Calculated properties

With DFT (PBEsol), we obtain for CaLaCuTe3 (P2_1/m) an E_form of -1.16 eV atom⁻¹.
With LAK, we obtain for Sn3PtS8 (R-3m) (remark: doubtful: it includes the strain energy of another functional's geometry) an E_form of -0.51 eV atom⁻¹.